Simulation summary

1. BN (space group F-43m), aluminum at an interstitial site, defects of charge +1, ignoring scattering from mobile carriers: PBEsol (partly with r2SCAN force constants) + T-matrix and Boltzmann transport (remark: the same calculation in r2SCAN missed its lab check on dopants that give free carriers; the defect's scattering is probably a little low; from a small supercell, whose images affect the defect strongly) number density of defects degrading the 300 K lattice thermal conductivity by 10% 1.4e+18 cm⁻³, number density of defects degrading the 300 K lattice thermal conductivity by 50% 2.2e+19 cm⁻³
2. non-crystalline In–Ga–Zn oxide with [In]:[Ga]:[Zn] = 2:1:3, O atom (bonded to 1 In, 1 Ga and 1 Zn; 2.93 Å from the defect) at an O vacancy holding two H (charge 0; as two H on metals; the missing O was bonded to 2 In and 2 Zn; nearest metals In at 2.2 Å, In at 2.2 Å, Zn at 2.4 Å, Zn at 3.1 Å and Zn at 3.1 Å): r2SCAN (remark: not checked against measurements; a learned potential made the glass; with the core hole its sign may differ) initial-state chemical shift of the O 1s binding energy from its mean in the defect-free film -0.38 eV, initial-state contribution to the O 1s binding energy shift, referenced to the same atom with no defect present -0.05 eV
3. Sn monomer on Pd(111): transition-state theory on PBEsol (remark: the same calculation in r2SCAN+rVV10 missed its lab check on barriers) k_hop per path along the easiest direction (T = 25 °C) 8.7e+09 s⁻¹, k_hop per path along the easiest direction (T = 100 °C) 2.5e+10 s⁻¹, k_hop per path along the easiest direction (T = 250 °C) 8.6e+10 s⁻¹
4. zinc-blende GaAs (space group F-43m), Se on As's site next to a vacancy of Ga, charge 0, spin 1, about Cs symmetry, nucleus: As with 4 Ga at 2.45 to 2.47 Å, 4.08 Å from the atom with the most spin, mean of 2 alike: HSE06 (remark: the ground state is unsure; the isotropic part lacks core polarization; in a test radical the isotropic part was over 25% off the all-electron value) A_iso(⁷⁵As) 8.59 MHz, axial hyperfine interaction parameter b for ⁷⁵As (where A∥ = a + 2b) 9.13 MHz